{"formula": "U3Pt3Ga8", "sg": "C2/m", "xc": "r²SCAN", "largest atomic magnetic moment [μB]": 2.56, "magnetization [T]": 0.00, "abs(P(EF)) [%]": 0.0, "energy of the lowest non-ferromagnetic order relative to the ferromagnetic state [meV per magnetic atom]": -37}
{"formula": "spinel CuCr2Te4", "xc": "PBE", "largest atomic magnetic moment [μB]": 2.88, "magnetization [T]": 0.36, "abs(P(EF)) [%]": 53, "energy of the lowest non-ferromagnetic order relative to the ferromagnetic state [meV per magnetic atom]": 35, "measured": "ordered moment = 1.982 μB (spinel, for Cr, 298 K, B site), saturation moment per atom = 0.704 μB (spinel, 4 K)"}
{"formula": "UMoB4", "sg": "Cmmm", "xc": "r²SCAN", "largest atomic magnetic moment [μB]": 1.49, "magnetization [T]": 0.00, "abs(P(EF)) [%]": 0.0, "energy of the lowest non-ferromagnetic order relative to the ferromagnetic state [meV per magnetic atom]": -39}
{"formula": "Br1 Cl2 I1 Mn2", "sg": "R3m, rhombohedral", "xc": "r²SCAN+rVV10", "largest atomic magnetic moment [μB]": 4.48, "magnetization [T]": 0.00, "energy of the lowest non-ferromagnetic order relative to the ferromagnetic state [meV per magnetic atom]": -1}
{"formula": "As1 Mn1 O5 Sc1", "sg": "C2/c, monoclinic", "xc": "r²SCAN+U", "largest atomic magnetic moment [μB]": 4.26, "magnetization [T]": 0.00, "energy of the lowest non-ferromagnetic order relative to the ferromagnetic state [meV per magnetic atom]": -13}
{"formula": "Fe1 Mn1 N2", "sg": "F-43m, cubic", "xc": "r²SCAN", "largest atomic magnetic moment [μB]": 3.03, "magnetization [T]": 0.00, "abs(P(EF)) [%]": 0.0}
{"formula": "Mn1 Na2 Ni1 P2", "sg": "P4/nmm, tetragonal", "xc": "r²SCAN", "largest atomic magnetic moment [μB]": 3.70, "magnetization [T]": 0.00, "abs(P(EF)) [%]": 0.0, "energy of the lowest non-ferromagnetic order relative to the ferromagnetic state [meV per magnetic atom]": -535}
{"formula": "Li2MnTeSe", "sg": "I212121", "xc": "r²SCAN", "largest atomic magnetic moment [μB]": 4.29, "magnetization [T]": 0.00, "energy of the lowest non-ferromagnetic order relative to the ferromagnetic state [meV per magnetic atom]": -74}
{"formula": "MnO (manganese(II) oxide)", "sg": "P63/mmc, hexagonal", "xc": "r²SCAN+U", "largest atomic magnetic moment [μB]": 4.24, "magnetization [T]": 0.00, "energy of the lowest non-ferromagnetic order relative to the ferromagnetic state [meV per magnetic atom]": -84, "measured": "MnO (Fm-3m): ordered moment = 4.58 μB (for Mn)"}
{"formula": "As5 Cr1 La3", "sg": "P63/mcm, hexagonal", "xc": "r²SCAN", "largest atomic magnetic moment [μB]": 2.75, "magnetization [T]": 0.00, "abs(P(EF)) [%]": 0.0}
{"formula": "Al2 Li2 Ni3 O8", "sg": "P1, triclinic", "xc": "r²SCAN+U", "remark": "the magnetic order is undecided", "largest atomic magnetic moment [μB]": 1.66, "magnetization [T]": 0.17, "abs(P(EF)) [%]": 100, "energy of the lowest non-ferromagnetic order relative to the ferromagnetic state [meV per magnetic atom]": -8.2}
{"formula": "Na2WTcO6", "sg": "P21/c", "xc": "r²SCAN", "largest atomic magnetic moment [μB]": 1.13, "magnetization [T]": 0.00, "abs(P(EF)) [%]": 0.0, "energy of the lowest non-ferromagnetic order relative to the ferromagnetic state [meV per magnetic atom]": -242}
{"formula": "Cs1 Se3 U1", "sg": "Pm-3m, cubic", "xc": "r²SCAN+rVV10", "largest atomic magnetic moment [μB]": 1.34, "magnetization [T]": 0.00}
{"formula": "La2NiFeO6", "sg": "P21/c", "xc": "r²SCAN", "largest atomic magnetic moment [μB]": 3.28, "magnetization [T]": 0.00, "energy of the lowest non-ferromagnetic order relative to the ferromagnetic state [meV per magnetic atom]": -13}
{"formula": "Eu2 O7 Sr1 Ti2", "sg": "I4/mmm, tetragonal", "xc": "PBE", "largest atomic magnetic moment [μB]": 6.45, "magnetization [T]": 1.03, "abs(P(EF)) [%]": 85, "energy of the lowest non-ferromagnetic order relative to the ferromagnetic state [meV per magnetic atom]": 1}
{"formula": "GdOs3B2", "sg": "P6/mmm", "xc": "r²SCAN", "largest atomic magnetic moment [μB]": 7.08, "magnetization [T]": 0.97, "abs(P(EF)) [%]": 5, "energy of the lowest non-ferromagnetic order relative to the ferromagnetic state [meV per magnetic atom]": 16}